First-principles data

Task: estimate the r2SCAN shifted to the HSE06 gap result for IrP2 (space group P21/c).
Answer: refractive index in the long-wavelength limit 3.72, electronic contribution to the dielectric constant 13.8, index of refraction n for 589 nm light 4.44, long-wavelength Δn 0.133, double refraction for 589 nm light 0.489 and threshold energy for direct absorption of 1 per micrometer 2.12 eV

Task: estimate the r²SCAN result for GaSb2O6 (space group P42/mnm).
Answer: Ga–O nearest-neighbor distance 2.01 Å and Sb–O nearest-neighbor distance 2.05 Å

Q: What does r2SCAN+rVV10 give for LaY3Bi4 (space group Cmmm)?
A: The worst-axis resistivity scaling figure of merit ρ_0 × λ is 104 ×10⁻¹⁶ Ω m².

Q: What does r²SCAN give for CaY7 (space group Fm-3m)?
A: The EFG tensor eigenvalue V_zz for Ca is 0.93 ×10²¹ V/m², the (V_xx − V_yy)/V_zz at the Ca site is 0.00, the magnitude of C_Q(Ca) is 0.920 MHz and the highest Ca NQR frequency is 0.197 MHz.

Q: What does r²SCAN give for BaCa3F8 (space group Pm-3m)?
A: The E(VB) − E(VB−1) is 0.32 eV.

Q: What does r²SCAN give for Y3Sc2Zn3 (space group Immm)?
A: The volume-normalized absorption cross section of a small nanosphere in water (400–700 nm) is 18 μm²/μm³ and the volume-normalized absorption cross section of a small nanosphere in water (700–1350 nm) is 6.9 μm²/μm³.

Q: What does r²SCAN give for BaLa5Zn6 (space group Cmmm)?
A: The μ_0M_s is 0.009 T and the spin polarization at the Fermi level is 5 %.

Task: estimate the r²SCAN result for RbPb (space group I41/acd).
Answer: energy above the hull (EAH) 0.0 meV atom⁻¹, cohesive energy of the solid 2.15 eV/atom, theoretical density 5.49 g/cc and spin-orbit-corrected formation energy per atom -0.389 eV/atom

Task: estimate the r²SCAN result for InO(OH) (space group Pmn21).
Answer: B/G ratio 1.97, longitudinal sound velocity v_L 6.03 km s⁻¹, transverse sound velocity 3.32 km s⁻¹, Debye sound velocity v_D 3.70 km s⁻¹, θ_D 511 K and κ_L,min 1.5 W m-1 K-1

Q: What does r²SCAN give for MgPd2Sn (space group Fm-3m)?
A: The stiffness matrix element C11 is 153 GPa, the stiffness matrix element C12 is 114 GPa and the stiffness matrix element C44 is 67.9 GPa.

Task: estimate the r²SCAN result for Zr2CuGa2 (space group P4/mbm).
Answer: DOS at E_F 0.39 per eV per atom

Task: estimate the r2SCAN+rVV10 result for Ba3Rh4Sb4 (space group Immm).
Answer: average QTAIM charge of Ba 1.27 e, average QTAIM charge of Rh -0.71 e and average QTAIM charge of Sb -0.24 e